DFT results

DFT (PBE) predicts that ZrTi2Cr2N5 (R3m) has a density of states N(E) averaged over approximately EF ± 0.4 eV of 0.392 states/eV per atom, an electron spin polarization in an energy window around EF of 11.92 % and a largest atomic spin magnetic moment of 2.352 μ_B.
DFT (PBEsol) predicts that a Hf(Ti)[0] center (site 2 of 2) in HfTi2TaSi8 (Pm, No. 6) (calculated in a cell of 24 atoms) has a density of states N(E) averaged over approximately EF ± 0.4 eV of 0.350 states/eV per atom.